Formula, Space group, Case, Method, Remark, Substitution energy [eV]
NiCu3O6, Cmmm, "hydrogen replacing oxygen (H_O) (4-fold site), 1 out of 18", PBEsol, doubtful, 1.27
CaYIn6, P4/mmm, "strontium replacing yttrium (Sr_Y), 1 out of 4", r2SCAN, -, 0.62
ThIrAl, P31m, "nickel replacing iridium (Ni_Ir) (next to 3 Al and 6 Th), 1 out of 9", mBEEF, doubtful: it includes the strain energy of another functional's geometry, 1.13
HgIn2Se2Te2, C2, "gallium replacing indium (Ga_In) (site 1 of 2), 1 out of 10", r2SCAN, -, 0.09
Sr2Bi2O2Se3, C2/m, "sulfur replacing selenium (S_Se) (10-fold site), 1 out of 9", r2SCAN, -, -0.15
LaTiNbO6, C2, "sulfur replacing oxygen (S_O) (site 2 of 6), 1 out of 24", SOGGA, doubtful: it includes the strain energy of another functional's geometry, 3.32
Na2NbF6, P42/mnm, "V substituting for Nb, 1 in 4", PBEsol, doubtful, -1.08
GeAs2Te4, R-3m, "tungsten replacing germanium (W_Ge), 1 out of 4", rVV10, doubtful, 2.34
TaS2, R-3m, "Te substituting for S (site 2 of 2), 1 in 16", r2SCAN+D3(BJ), -, 1.50
Cs2VF4, I4/mmm, "oxygen replacing fluorine (O_F) (next to 1 V), 1 out of 20", r2SCAN, "not the ground state; doubtful: the run may have ended in a false, metastable or unconverged electronic or spin state", 1.76
Ba2AuSn3, Fmmm, "antimony replacing tin (Sb_Sn) (site 1 of 2), 1 out of 12", WC, doubtful: it includes the strain energy of another functional's geometry, -0.08
Nb3MnS6, P6_322, "chromium replacing manganese (Cr_Mn), 1 out of 4", r2SCAN, -, -0.01
Ba6NiCu, P-31c, "gold replacing nickel (Au_Ni), 1 out of 4", HSE06, -, -1.55
Sn2Si5, C2/m, "phosphorus replacing silicon (P_Si) (site 2 of 5), 1 out of 30", LDA, doubtful: it includes the strain energy of another functional's geometry, 0.38
Y2Ni3TiGe4, P-4m2, "palladium replacing nickel (Pd_Ni) (8-fold site), 1 out of 12", SevenNet-l3i5 (machine-learned potential), -, -0.61
ScHf2B6, P-31m, "tungsten replacing hafnium (W_Hf), 1 out of 12", OFR2, doubtful: it includes the strain energy of another functional's geometry, 1.60